First-principles data

Within r2SCAN, a (130)-oriented surface of CdSbP (space group I2_12_12_1) is found to have a specific surface energy of 0.54 J/m2.
Within r2SCAN, Mn4Al3 (space group C2/m) is found to have a shear modulus of 56 GPa and a Young's modulus of 135 GPa.
CrO2 (space group Pnma) was studied in r²SCAN+U, where its maximum on-site magnetic moment equals 1.88 μB, its volume magnetization μ0M equals 0.75 T, its Fermi-level spin polarization magnitude equals 100 % and its energy advantage of parallel spin alignment over the best alternative arrangement equals 68 meV per magnetic atom. In the lab, CrO2 (rutile, P42/mnm) shows a saturation magnetisation of 0.647 T (293 K).
Within r2SCAN, TaNbO4 (space group I41) is found to have a mass per unit volume of 8.00 g/cm3, an energy above the lowest-energy combination of other phases of 47 meV per atom and an E_coh of 7.13 eV per atom.
MnCo3 (space group Pmmn) was studied in r2SCAN, where its computed VBM–CBM gap equals 0.00 eV.
Within r2SCAN, Mg2WO5 (space group C2/c) is found to have a magnetic moment of 0.00 μB/atom.
Mn5W(PO4)6 (space group P1) was studied in r²SCAN+U (remark: the magnetic order is undecided), where its magnetic moment equals 0.36 μB/atom.
WFe2 (space group P63/mmc) was studied in r2SCAN, where its orientationally averaged coefficient of linear thermal expansion αL at room temperature from fully quasiharmonic r²SCAN calculations equals 5.5 10⁻⁶/K and its absolute ratio of negative- to positive-Grüneisen mode contributions to thermal expansion at room temperature, calculated with r²SCAN equals 0.00 %.